First-principles data

| compound | symmetry | system | functional | remark | result |
|---|---|---|---|---|---|
| MgSiN2(11-20) surface | P3m1 | slab thickness = 4.6 Å | DFT-PBEsol | - | mean distance to the nearest neighbour 1.769 Å; distance between the film's outermost nuclei 3.515 Å; shortest distance between two atoms 1.635 Å |
| GeSi4C(11-20) surface | P3m1 | slab thickness = 3.6 Å | DFT-PBEsol | - | mean distance to the nearest neighbour 2.065 Å; distance between the film's outermost nuclei 2.768 Å; shortest distance between two atoms 1.788 Å |
| ε-MoO3 | - | sheet, 2-layer stack | rev-vdW-DF2 | - | mean distance to the nearest neighbour 1.769 Å; height between the outermost atoms 13.48 Å; mean spacing of the layers 7.183 Å |
| CoNi2Si6(10-10) surface | P-3m1 | slab thickness = 13.1 Å | DFT-PBEsol | - | mean distance to the nearest neighbour 2.276 Å; distance between the film's outermost nuclei 11.92 Å; shortest distance between two atoms 2.220 Å |
| GaAlAsSb(11-20) surface | P3m1 | slab thickness = 6.3 Å | DFT-PBEsol | - | mean distance to the nearest neighbour 2.499 Å; distance between the film's outermost nuclei 4.884 Å; shortest distance between two atoms 2.429 Å |
| Sr2F3Cl(11-20) surface | R3m | slab thickness = 8.3 Å | DFT-PBE | - | mean distance to the nearest neighbour 2.458 Å; distance between the film's outermost nuclei 6.893 Å; shortest distance between two atoms 2.306 Å |
| Heusler LiAg2Sn(110) surface | Fm-3m | slab thickness = 9.3 Å | DFT-PBEsol | - | mean distance to the nearest neighbour 2.774 Å; distance between the film's outermost nuclei 7.703 Å; shortest distance between two atoms 2.754 Å |
| BaScGa8(010) surface | C2/m | slab thickness = 4.6 Å | DFT-PBEsol | - | mean distance to the nearest neighbour 2.662 Å; distance between the film's outermost nuclei 3.145 Å; shortest distance between two atoms 2.498 Å |
| HfTi2V2N5 | Immm | (001) surface, 22.4 Å film | DFT-PBEsol | - | mean distance to the nearest neighbour 2.047 Å; distance between the film's outermost nuclei 21.04 Å; shortest distance between two atoms 1.954 Å |
| TiSi | - | (010) film, ~8 Å thick, outermost Ti replaced by Hf | DFT-PBE | - | mean distance to the nearest neighbour 2.647 Å; height between the outermost atoms 6.909 Å; distance from a replaced site to the nearest atom of the rest of the film 2.653 Å |
| hcp Cu(0001) surface | P63/mmc | slab thickness = 6.3 Å | DFT-PBE | doubtful | mean distance to the nearest neighbour 2.557 Å |
| ZrPtSi2(100) surface | Pmn21 | slab thickness = 8.1 Å | DFT-PBEsol | - | mean distance to the nearest neighbour 2.526 Å; distance between the film's outermost nuclei 6.271 Å; shortest distance between two atoms 2.454 Å |